GaAlB3N5 (R3m, no. 160) was studied in HSE06 hybrid DFT, where its calculated E_g (direct) equals 4.846 eV. Within MN15, Te2Se (R3m) (at 1 GPa) is found to have a calculated E_g (direct) of 1.835 eV. RbVOBr3Cl (P1) was studied in GGA-PBEsol, where its calculated E_g (direct) equals 0.893 eV. Ga2Se2Te (I41md, no. 109) was studied in HSE06 hybrid DFT, where its calculated E_g (direct) equals 2.647 eV.